DFT results

Q: What does r²SCAN give for in-plane Mo diffusion along the coincidence interface between Rh(111) and Si-terminated 3C-SiC(111) (commensurate 4:3 interface supercell, rotated 30°, SiC strained 0.7%/0.7%) (remark: this method missed its lab check; an idealized interface)?
A: The relative energy of substitutional Mo, referenced to the most stable Mo state there is 0.00 eV and the excess energy of the Mo_Rh–V_Rh defect complex over the most favorable Mo state there is 1.28 eV.

Q: What does optB88-vdW//rev-vdW-DF2 give for CH3CH2I* → C2H5* + I* on Ru(0001) precovered with 2.0 CH2CHCHCH2/nm² (supercell area of 1.02 nm²) (remark: the same calculation in rev-vdW-DF2 missed its lab check on clean surfaces' barriers; the barrier may be too low, as DFT didn't follow the whole path; any barrier to entering the layer is left out)?
A: The E_TS − E(gas-phase reactant) is -1.08 eV.

Q: What does PBEsol give for the (V(Al)–O(i)) defect complex in Al2La in Fd-3m (remark: not checked against measurements)?
A: The relative formation energy of O (most stable site = 0) under extreme Al-rich conditions, at which a native defect forms at no energy cost is 1.86 eV, the relative formation energy of O (most stable site = 0) under extreme La-rich conditions, at which a native defect forms at no energy cost is 0.66 eV and the relative formation energy of O (most stable site = 0) at chemical potentials midway between the two limits is 1.26 eV.

Q: What does r2SCAN+rVV10 give for an O atom (in ClOW; bonded to W, and to W of the surface) of reacted WOCl4 (split into ClOW (on W) and 3 × Cl (on W)) on bare W(110) surface (adsorbate coverage of 0.88 per nm²) (remark: other products may be lower)?
A: The O–W bond length is 1.87 Å, the O–W(surf) bond length is 1.97 Å and the z coordinate relative to the highest non-hydrogen atom of the slab without adsorbate is 2.2 Å.

Q: What does PBEsol on HSE06 geometries give for the (H(i)–Ge(La)) defect complex in hexagonal lanthanum sesquioxide (charge +1, spin 1/2, about Cs symmetry, nucleus: La with 7 O at 2.33 to 2.75 Å and 1 H at 2.88 Å, 4.03 Å from the atom with the most spin, mean of 2 alike) (remark: this charge is never the stable one; the isotropic part lacks core polarization)?
A: The isotropic hyperfine constant a_iso of ¹³⁹La is 18.0 MHz and the b(¹³⁹La) (A∥ = a_iso + 2b) is 1.64 MHz.

Q: What does HSE06 give for the point defect Ta(Ga) in GaAs (gallium monoarsenide) (charge +1, spin 1/2, about D2d symmetry, nucleus: As with 4 Ga at 2.45 to 2.46 Å, 4.73 Å from the atom with the most spin, mean of 4 alike) (remark: the isotropic part lacks core polarization; in a test radical the isotropic part was over 25% off the all-electron value)?
A: The ⁷⁵As isotropic hyperfine coupling constant a_iso is -0.94 MHz and the ⁷⁵As anisotropic hyperfine constant b (A∥ = a + 2b) is 1.42 MHz.

Q: What does harmonic transition-state theory on RPBE//rev-vdW-DF2 give for the CH3CH2C* → CH3CHC* + H* step on a θ-CuAl2(101) slab with mixed Al/Cu termination?
A: The log10 of the forward rate constant in s⁻¹ at 200 °C is 1.8, the log10 of the forward rate constant in s⁻¹ at 300 °C is 3.7, the log10 of the forward rate constant in s⁻¹ at 400 °C is 5.1 and the log10 of the site-normalized backward rate constant in s⁻¹ at unit coverages, 300 °C is 3.3.

Q: What does r²SCAN give for the scandium-containing Σ = 3 (110) twist boundary in body-centred cubic Mo (substitutional at Mo site, 1.19 solute atoms/nm²) (remark: the solute's site lies off the boundary plane; the solute changed the boundary's structure)?
A: The minimum Sc–Mo separation is 2.73 Å, the q_Bader(Sc solute) is 1.37 e and the expansion normal to the boundary relative to the clean boundary is 0.03 Å.

Task: estimate the PBEsol on r2SCAN+rVV10 geometries result for a (001)-oriented ferroelectric PbZr0.5Ti0.5O3 film (P4mm) sandwiched between short-circuited nickel-terminated NiAl(001) electrodes (16 cation planes thick, ending in (Zr,Ti)O2 below and PbO above, ordered alloy, CsCl-type NiAl strained to fit the film, abrupt single-domain model) (remark: not checked against measurements; carriers spilled into the film in r2SCAN+rVV10, so barriers and fields reflect a pinned band edge, not the interface; such voltages were far off in lab checks, mostly with the wrong sign).
Answer: built-in bias from the top-minus-bottom electron barrier difference at zero electric displacement 0.60 V

Q: What does LAK on r2SCAN geometries give for an O atom (bonded to 4 Zn; 3.65 Å from the defect) at an O vacancy (charge +2; the missing O was bonded to 2 Ga and 2 Zn; nearest metals Ga at 2.1 Å, Zn at 2.2 Å, Zn at 2.4 Å, Ga at 2.4 Å and Zn at 3.2 Å) in amorphous In-Ga-Zn-O (In:Ga:Zn = 2:1:3) (remark: such values missed their lab check; a learned potential made the glass)?
A: The ¹⁷O NMR quadrupolar coupling parameter C_Q is 3.58 MHz.

Q: What does PBEsol ΔSCF on r2SCAN+rVV10 geometries give for a C atom (in C4H10AlO; bonded to H, O and 2 C) of reacted AlMe2(OiPr) (split into C4H10AlClO (with Cl from the slab, with no bond to the surface) and CH3 (on Si)) on Si(111), with one Cl on each top Si atom (coverage 0.87 per nm²) (remark: its lab check passed, but had no case like this; other products may be lower)?
A: The C 1s core-level binding energy (CLBE, from the surface's pre-adsorption vacuum level, aligned to one measured peak) is 291.19 eV.

Task: estimate the rev-vdW-DF2 result for the reaction chd* → cyclo[CH2CHCHCHCHCH]* + H* on Rh(111) precovered with 1.9 (Cp) per nm² (1.57 nm² cell, chd: 1,3-cyclohexadiene) (remark: this method missed its lab check on clean surfaces' barriers; the clean surface's cell may differ in width; the clean surface's value is doubtful).
Answer: ΔΔE_TS (covered − clean, each vs. gas phase) 0.30 eV